Calculated properties

| Formula | Space group | Case | Theory | Remark | Result |
|---|---|---|---|---|---|
| orthorhombic Ag5Sn | #65 | (100) surface, slab thickness = 8.4 Å | HSE12 | - | D(E) averaged from about 0.2 eV below to about 0.2 eV above E_F 0.164 states/eV per atom |
| tetragonal NiGe | #129 | (001) surface, slab thickness = 19.2 Å | r2SCAN+rVV10 | doubtful | D(E) averaged from about 0.2 eV below to about 0.2 eV above E_F 0.467 states/eV per atom |
| Mo2GaC | - | thin (10-10)-oriented layer, thickness ≈ 8 Å, In substituted for the outermost Ga | HISS | - | D(E) averaged from about 0.2 eV below to about 0.2 eV above E_F 0.489 states/eV per atom |
| cubic Mn2RuSn | #216 | (110) surface, slab thickness = 4.3 Å | DFT (LDA) | - | D(E) averaged from about 0.2 eV below to about 0.2 eV above E_F 1.423 states/eV per atom; spin polarization around the Fermi energy 7.48 %; maximum spin magnetic moment on a single atom 3.290 μB |